Computed values

Fe2Ta2Y (No. 139) | r²SCAN | mean net atomic charge of Y from Bader analysis: 1.66 e | mean net atomic charge of Ta from Bader analysis: 0.49 e | mean net atomic charge of Fe from Bader analysis: -1.32 e
CuRuO3F (P-1) | r2SCAN+U | mean net atomic charge of Cu from Bader analysis: 1.30 e | mean net atomic charge of Ru from Bader analysis: 2.13 e | mean net atomic charge of O from Bader analysis: -0.91 e | mean net atomic charge of F from Bader analysis: -0.70 e
K2LiSe4V (No. 70) | r2SCAN+rVV10 | mean net atomic charge of K from Bader analysis: 0.83 e | mean net atomic charge of Li from Bader analysis: 0.87 e | mean net atomic charge of V from Bader analysis: 1.42 e | mean net atomic charge of Se from Bader analysis: -0.99 e
AlCu2F6 (No. 58) | r2SCAN+U | mean net atomic charge of Cu from Bader analysis: 1.16 e | mean net atomic charge of Al from Bader analysis: 2.64 e | mean net atomic charge of F from Bader analysis: -0.83 e
Au3Bi4Nd3 (No. 220) | r2SCAN+rVV10 | mean net atomic charge of Nd from Bader analysis: 1.61 e | mean net atomic charge of Au from Bader analysis: -1.10 e | mean net atomic charge of Bi from Bader analysis: -0.38 e
Fe2Hf8Pt (No. 12) | r²SCAN | mean net atomic charge of Hf from Bader analysis: 0.85 e | mean net atomic charge of Fe from Bader analysis: -2.14 e | mean net atomic charge of Pt from Bader analysis: -2.56 e
AuPdZr2 (No. 26) | r²SCAN | mean net atomic charge of Zr from Bader analysis: 1.64 e | mean net atomic charge of Pd from Bader analysis: -1.53 e | mean net atomic charge of Au from Bader analysis: -1.75 e
LiGaGeO4 (R-3) | r²SCAN | mean net atomic charge of Li from Bader analysis: 0.90 e | mean net atomic charge of Ga from Bader analysis: 1.96 e | mean net atomic charge of Ge from Bader analysis: 2.50 e | mean net atomic charge of O from Bader analysis: -1.34 e
Al2La5Sb (No. 140) | r²SCAN | mean net atomic charge of La from Bader analysis: 0.97 e | mean net atomic charge of Al from Bader analysis: -1.50 e | mean net atomic charge of Sb from Bader analysis: -1.84 e
Co2FeIr (No. 225) | r²SCAN | mean net atomic charge of Fe from Bader analysis: 0.51 e | mean net atomic charge of Co from Bader analysis: 0.23 e | mean net atomic charge of Ir from Bader analysis: -0.98 e
GeNi9Sn2 (No. 123) | r²SCAN | mean net atomic charge of Ni from Bader analysis: -0.15 e | mean net atomic charge of Sn from Bader analysis: 0.58 e | mean net atomic charge of Ge from Bader analysis: 0.21 e
BaF6HgMg (No. 74) | r²SCAN | mean net atomic charge of Ba from Bader analysis: 1.75 e | mean net atomic charge of Mg from Bader analysis: 1.79 e | mean net atomic charge of Hg from Bader analysis: 1.34 e | mean net atomic charge of F from Bader analysis: -0.81 e